As measured, In2Te3 (F-43m) has a smallest direct gap of 1.14 eV (298 K). At the r2SCAN+D3(BJ) level, indium(III) telluride (Imm2) shows a theoretical smallest direct gap of 0.531 eV.

According to SevenNet-0 (machine-learned potential), the Ta-W-Rh-Co compound TaWRh3Co3 (P-4m2) has a V/N of 13 Å3/atom.

At the PBEsol level, the Ru-Ni compound Ru3Ni (Pmmm) ((001) biaxial strain, ε = -1%) shows a V/N of 13 Å3/atom.

According to PBE, the lanthanum ruthenium aluminum oxide La2RuAlO6 (P4/mmm) (remark: doubtful) has a max. atomic spin moment m_s of 0.546 Bohr magnetons.

At the PBE level, the lutetium lead sulfide Lu3PbS4 (Pm-3m) shows a density of 8.334 g/cm³, a mean nearest-neighbor separation of 2.777 Å, a lattice constant a of 5.555 Å and a mean bond length between the Pb site and its 6 nearest neighbours of 2.777 Å.

According to PBE, Sb2InP3 (P-6m2) (at the lattice parameters of Sb2GaP3) has a mean nearest-neighbor separation of 2.631 Å and a mean bond length between the In site and its 5 nearest neighbours of 2.682 Å.

According to PBEsol+SOC, LiAlPtSn (F-43m) (on the lattice of LiMgPtSn) has a theoretical E_g of 0.0 eV.

According to PBEsol, Hf2ZrGeSi2N8 (C2) ([010] axis strained uniaxially by -1%) (remark: doubtful: the differences between the cells may be largely numerical noise or rounding) has a conduction-band effective mass of 0.65 m0.

At the LDA level, a two-dimensional crystal of ReMoS2Se2 (biaxial in-plane strain ε = +1.5%) (remark: doubtful) shows a vacuum work function of 4.4 eV.

At the revPBE level, potassium tetrafluorogallate (I-4m2) shows an E_f of -2.6 eV/atom.

According to CHGNet 0.3.0 (machine-learned potential), layered perovskite Sr2MoO4 (I4/mmm) has a V/N of 15 Å3/atom.

At the PBEsol level, GaAl5P2Sb4 (Cm) ([010] axis strained uniaxially by +1.5%) shows a V/N of 26 Å3/atom.

According to Stillinger-Weber (force field), Zn4Te3S (Cm) has a Voigt–Reuss–Hill shear modulus of 28.59 GPa, an E_Hill of 76.27 GPa, a VRH Poisson's ratio of 0.334, a polycrystalline longitudinal sound velocity of 4.617 km s⁻¹, a polycrystalline shear wave velocity of 2.305 km s⁻¹ and a Θ_D (elastic) of 259.6 K.

According to PET-OMat-S (machine-learned potential), Nd2V2O7 (Fd-3m) (+3% biaxial strain in the (001) plane) has a V/N of 13 Å3/atom.

At the PBE level, the barium strontium hafnium oxide BaSrHf2O6 (Fm-3m) ((111) biaxial strain, ε = -1%) shows a V/N of 14 Å3/atom.

According to PBEsol, Sn2GeGa5 (P3m1) has a DOS near E_F (about ±0.2 eV) of 0.433 states/eV per atom.